Simulation summary

Neutral hydrogen in an interstitial position (H<sub>i</sub>) in stannite SnCdCu<sub>2</sub>S<sub>4</sub> (I-42m) (supercell of 32 atoms) was studied in r2SCAN meta-GGA, where its computed ε(lowest unoccupied) − ε(highest occupied) equals 0.000 eV.

ordered Si<sub>0.5</sub>Ge<sub>0.5</sub> (P-6m2) was studied in r2SCAN meta-GGA, where its cell volume per atom equals 21.3 Å³/atom.

Within GGA-PBEsol, ordered Ge<sub>0.75</sub>Si<sub>0.25</sub> (P6<sub>3</sub>mc) (remark: doubtful: the gap is so narrow that the bands may be crossed or inverted) is found to have a computed minimum direct band gap of 0.144 eV.

The (110) surface of β′-CdAg (11.7 Å thick) was studied in r2SCAN meta-GGA, where its vacuum work function equals 4.46 eV.

Within GGA-PBEsol, a two-dimensional (2D) nanosheet of Ti<sub>3</sub>SSe<sub>5</sub> (remark: doubtful: it includes the strain energy of another functional's geometry) is found to have an E<sub>f</sub> of -1.02 eV per atom.

Tin replacing phosphorus (Sn<sub>P</sub>) in Al<sub>2</sub>NP (P3m1) (doped with 11.1% tin, biaxially strained by -2% in the ordered crystal's own (0001) plane) was studied in GGA-PBEsol, where its lattice constant a equals 3.390 angstrom, its length of lattice vector c equals 5.959 angstrom, its average of the 4 shortest interatomic distances from the doping site equals 2.524 angstrom and its ΔV<sub>atom</sub>/V<sub>atom</sub> equals 2.054 %.

TiSi<sub>3</sub>O<sub>8</sub> (C2) was studied in GGA-PBEsol, where its cell volume per atom equals 17.3 Å³/atom.

trigonal Al₃BiAsSb (P3m1) was studied in r2SCAN meta-GGA, where its lattice constant a equals 4.294 angstrom and its length of lattice vector c equals 10.53 angstrom.

Within DFT-LDA, a neutral O vacancy (next to 1 Ge, 1 O, 1 Si and 1 Sn) in SnGe2SiO8 (Cmm2) (24-atom cell, from the pure elements) (remark: doubtful: it includes the strain energy of another functional's geometry) is found to have an E<sub>f</sub> of 4.14 eV.

Within DFT-LDA, neutral sulfur on the selenium site (S<sub>Se</sub>) in ordered GaSe<sub>0.25</sub>S<sub>0.75</sub> (P3m1) (relative to the pure elements, supercell of 32 atoms) (remark: doubtful: it includes the strain energy of another functional's geometry) is found to have an E<sub>f</sub> of -0.54 eV.

A neutral Zn vacancy (site 2 of 5) in CdZn5S6 (P3m1) (36-atom cell) was studied in GGA-PBEsol, where its average displacement of first-nearest-neighbor atoms away from the defect site equals -0.090 angstrom and its displacement d<sub>max</sub> of the most displaced host atom equals 0.276 angstrom.

Within GGA-PBEsol, TiLi<sub>3</sub>NaSe<sub>4</sub> (P-43m) (remark: doubtful) is found to have an electron effective mass of 1.66 m₀.